## In2AuSb (F-43m)
MACE-MPA-0 (machine-learned potential) results
formation energy from the elements: 0.05 eV atom⁻¹

## Pt<sub>3</sub>VSe<sub>8</sub> (P2/m, no. 10)
PBE+D3(BJ) results
formation energy from the elements: -0.40 eV atom⁻¹

## iron orthotantalate (FeTaO<sub>4</sub>) (P2<sub>1</sub>/c, no. 14)
GGA-PBE results
formation energy from the elements: -2.15 eV atom⁻¹

## Mn<sub>3</sub>Ge (P6<sub>3</sub>/mmc, no. 194)
r²SCAN results
remark: doubtful
formation energy from the elements: -0.08 eV atom⁻¹

## BiSrS<sub>2</sub>F, two-dimensional structure
LAK results
formation energy from the elements: -2.01 eV atom⁻¹

## SnPtS4 (P2/m)
PET-OMat-S (machine-learned potential) results
remark: doubtful: it includes the strain energy of another functional's geometry
formation energy from the elements: -0.38 eV atom⁻¹

## TiHfSi<sub>2</sub> (Pmn2<sub>1</sub>, no. 31)
GGA-PBEsol results
remark: doubtful: it includes the strain energy of another functional's geometry
formation energy from the elements: -0.86 eV atom⁻¹

## TaInLiP<sub>3</sub> (Ama2, no. 40)
GGA-PBE results
remark: doubtful: it includes the strain energy of another functional's geometry
formation energy from the elements: -0.18 eV atom⁻¹

## thallium tetrafluoroaluminate (TlAlF<sub>4</sub>) (I4/mcm, no. 140)
GGA-PBE results
formation energy from the elements: -2.94 eV atom⁻¹

## MoTi (Pm-3m, no. 221)
GGA-PBEsol results
formation energy from the elements: -0.05 eV atom⁻¹

## Cd<sub>5</sub>Mg<sub>3</sub>Y<sub>2</sub> (Amm2, no. 38)
GGA-PBEsol results
formation energy from the elements: -0.10 eV atom⁻¹

## Zn<sub>3</sub>Hg<sub>3</sub>STe<sub>5</sub> (P3m1, no. 156)
PET-OMat-S+D3(BJ) (machine-learned potential) results
formation energy from the elements: -0.23 eV atom⁻¹

## PbH4 (Cmcm)
RPBE results
remark: doubtful: it includes the strain energy of another functional's geometry
formation energy from the elements: 0.25 eV atom⁻¹

## Sb8Se3S (P3m1)
DFT-LDA results
remark: doubtful: it includes the strain energy of another functional's geometry
formation energy from the elements: -0.15 eV atom⁻¹

## AlGaBAs<sub>3</sub> (P6<sub>3</sub>mc, no. 186)
PET-OMat-S (machine-learned potential) results
remark: doubtful: it includes the strain energy of another functional's geometry
formation energy from the elements: 0.17 eV atom⁻¹

## AlZr<sub>4</sub>N<sub>3</sub> (P6<sub>3</sub>/mmc, no. 194)
r²SCAN results
formation energy from the elements: -1.59 eV atom⁻¹

## Ni2Ti2N3F3 (R3)
GGA-PBE results
formation energy from the elements: -1.36 eV atom⁻¹

## Ge<sub>3</sub>Sn (P-6m2, no. 187)
GGA-PBE results
remark: doubtful: it includes the strain energy of another functional's geometry
formation energy from the elements: 0.33 eV atom⁻¹

## V<sub>2</sub>TaHfSi<sub>4</sub> (Pmmm, no. 47)
RPBE results
remark: doubtful: it includes the strain energy of another functional's geometry
formation energy from the elements: -0.26 eV atom⁻¹

## ZrSiSe4 (Cmmm)
PW91 results
formation energy from the elements: -0.64 eV atom⁻¹

## 4H-carborundum
GGA-PBEsol results
formation energy from the elements: -0.28 eV atom⁻¹
observed: formation enthalpy = -66.6 kJ/mol, or -0.345 eV/atom (4H)

## MoZrSe<sub>3</sub>Te (P3m1, no. 156)
MACE-MPA-0 (machine-learned potential) results
remark: doubtful: it includes the strain energy of another functional's geometry
formation energy from the elements: -0.76 eV atom⁻¹

## IrZrSi<sub>2</sub> (Pmn2<sub>1</sub>, no. 31)
PET-MAD-S 1.6 (machine-learned potential) results
formation energy from the elements: -0.78 eV atom⁻¹

## Cd2HfPbO6 (I4/m)
SevenNet-0 (machine-learned potential) results
formation energy from the elements: -1.63 eV atom⁻¹

## TiPbO<sub>2</sub>Se (P4mm, no. 99)
AM05 results
formation energy from the elements: -1.84 eV atom⁻¹

## Zr<sub>5</sub>CN<sub>4</sub> (I4/m, no. 87)
r²SCAN results
remark: doubtful
formation energy from the elements: -1.84 eV atom⁻¹

## GeZrO<sub>4</sub> (P-4m2, no. 115)
r²SCAN results
remark: doubtful: it includes the strain energy of another functional's geometry
formation energy from the elements: -2.54 eV atom⁻¹

## Pb3Se2Te (Immm)
GGA-PBEsol results
formation energy from the elements: -0.47 eV atom⁻¹

## Mg3CdF8 (Pm-3m)
PBE+D3 results
formation energy from the elements: -3.24 eV atom⁻¹

## Ti2NbVSi8 (C222)
r²SCAN results
formation energy from the elements: -0.50 eV atom⁻¹

## BiTaP2Cl2 (P-6m2)
r2SCAN+D3(BJ) results
formation energy from the elements: 0.09 eV atom⁻¹

## W<sub>2</sub>Hf<sub>4</sub>SiGeO<sub>16</sub> (P-4m2, no. 115)
r²SCAN results
remark: doubtful: it includes the strain energy of another functional's geometry
formation energy from the elements: -2.75 eV atom⁻¹